Simulation summary

[PBE] TiGeSb [No. 129]: calculated E_gap = 0.0 eV